Within HSE06 hybrid DFT, ordered Si₀.₆₂₅Ge₀.₃₇₅ (P1) is found to have a mixing energy relative to Si and Ge in the Ia3̄ structure of 16.25 meV/atom.